First-principles data

At the DFT-r2SCAN level, U2Co3BeSi4 (P-4m2, tetragonal) shows a net magnetic moment μ of 0.00 μB per atom.